We ran HSE06 on HSE06+D3(BJ) geometries on an S atom (bonded to 3 Mo at 2.36 to 2.37 Å; 0.7 Å from the defect's centre; 1.7 Å into the monolayer MoS2 from the interface) at an S vacancy (charge -1; spin moment 1 μB; 1.5 Å into the monolayer MoS2 from the interface) in a stack of a-SiO2 on monolayer MoS2 (remark: one small model of the interface; includes a wider rearrangement of the stack; atoms move off their sites) and found that its q_S (IAO, ground state) is -0.20 e.